- step in which adsorbed NH3 and adsorbed O react to give adsorbed NH2 and adsorbed OH on Ru(10-15): r2SCAN+rVV10//rev-vdW-DF2 (remark: not checked against measurements) reaction energy at infinite separation of the adsorbed species -0.21 eV
- conversion of MoO((CH3)3CN) adsorbed on Mo(321) into surface-bound Mo((CH3)3CN) and one oxygen adatom: optB88-vdW//rev-vdW-DF2 (remark: this method puts whole depositions too far uphill) reaction energy at infinite separation of the adsorbed species 0.11 eV